reaction Lu(OH)2(g) + e⁻ → Lu(OH)(g) + OH⁻(g) | PBE0-D3(BJ)//ωB97X-D3(BJ) (remark: not checked against measurements) | thermochemical threshold E_th(0 K): 2.92 eV
gas-phase reaction Al(Me-amd)Cl2 → Al(CH3)Cl2 + CH3NCNCH3, Me-amd: N,N'-dimethylacetamidinate | transition-state theory on r2SCAN-D4//PBE0-D3(BJ) with Lindemann falloff (remark: the same calculation in ωB97M-V missed its lab check on main-group rates; the saddle lies below the separated products; a bond opens before this saddle, over an unknown barrier) | common logarithm of an upper bound to k in s⁻¹ at 300 °C, N2 bath gas at 100 Pa: -7.9
YRu4Sn6 intermetallic (I-42m, tetragonal) | r²SCAN | unit-cell edge length a: 6.867 angstrom | c: 9.802 angstrom [expt.: a = 6.84, c = 9.786 Å]
gas-phase electron-impact dissociative ionization MoH6 + e⁻ → H⁺ + MoH5 + 2e⁻ | B2GP-PLYP-D3(BJ)//ωB97X-D3(BJ) (remark: not checked against measurements) | thermochemical threshold E_th(0 K): 16.12 eV
HfO2 (amorphous, 6.7 surface OH per nm²), surface Hf atom (bonded to 6 O, and to F of the adsorbate; 3.3 Å below the adsorbate-free surface's top heavy atom) beside intact adsorbed CHF3, coverage 0.84 per nm² | PBEsol ΔSCF on r2SCAN+rVV10 geometries (remark: its lab check passed, but had no case like this; one small patch, and a learned potential made the glass; its calibration, in a metal, may not carry over; less sure for a transition metal in a compound) | binding energy E_b of the hafnium 4f7/2 level with respect to the vacuum level of the surface without adsorbates (calibrated to one measured line): 20.48 eV
amorphous indium gallium zinc oxide with an atomic ratio of In:Ga:Zn = 2:2:1, O atom (bonded to 2 Ga and 1 Zn; 3.75 Å from the defect) at interstitial H (charge -1; as H on metal; nearest metals Zn at 1.9 Å, In at 1.9 Å, In at 2.1 Å, In at 3.2 Å and In at 3.3 Å) | LAK on r2SCAN geometries (remark: such values missed their lab check; a learned potential made the glass; usually not the lowest form at this charge) | ¹⁷O quadrupole coupling constant (C_Q): 5.69 MHz
the reaction RuH2(PF3)2* → RuH(PF3)2* + H* on Al-terminated RuAl(100) | harmonic transition-state theory on optB88-vdW//rev-vdW-DF2 (remark: the same calculation in rev-vdW-DF2 missed its lab check on barriers) | log₁₀ of the forward rate constant k_f (s⁻¹) at 200 °C: -0.2 | log₁₀ of the forward rate constant k_f (s⁻¹) at 300 °C: 2.2 | log₁₀ of the forward rate constant k_f (s⁻¹) at 400 °C: 3.9 | log10(k_rev/s⁻¹) at 300 °C, per site at unit coverages: 6.4
amorphous InGaZnO4 cooled from the melt at 270 K/ps, Ga atom (bonded to 4 O; 3.58 Å from the defect) at an O vacancy (charge 0; the missing O was bonded to 1 In and 2 Zn; nearest metals Zn at 1.7 Å, Zn at 1.7 Å, In at 2.5 Å, Ga at 3.6 Å and Zn at 3.6 Å) | LAK on r2SCAN geometries (remark: such values missed their lab check; a learned potential made the glass) | nuclear quadrupole coupling constant C_Q of ⁷¹Ga: -9.3 MHz